Task: estimate the r2SCAN meta-GGA result for Zr3WN6 in Ia-3.
Answer: bulk modulus B 235 GPa

Task: estimate the r2SCAN+rVV10 result for AsSeS in C2/m.
Answer: bulk modulus B 30 GPa

Task: estimate the r2SCAN meta-GGA result for ordered TiIn0.8Al0.2 in P4/mmm.
Answer: bulk modulus B 101 GPa

Q: What does r2SCAN meta-GGA give for ScRuB4 in Cmmm?
A: The bulk modulus B is 244 GPa.

Task: estimate the r2SCAN+U result for Ruddlesden-Popper Sr3Cr2O7 in I4/mmm.
Answer: bulk modulus B 149 GPa

Q: What does r2SCAN meta-GGA give for Ta8B11 in Imm2?
A: The bulk modulus B is 303 GPa.

Task: estimate the r2SCAN+rVV10 result for Cs2SiSe4 in C2/m.
Answer: bulk modulus B 17 GPa

Q: What does r2SCAN meta-GGA give for Y2Cu2Ge3 in Cmcm?
A: The bulk modulus B is 102 GPa.